Computed values

rev-vdW-DF2 run on PH2 adsorbed on Al-terminated Ni2Al3(10-11) finished: shortest interfacial P–Al bond, adsorbate P to surface Al = 2.44 Å, P–H bond length in the adsorbate = 1.43 Å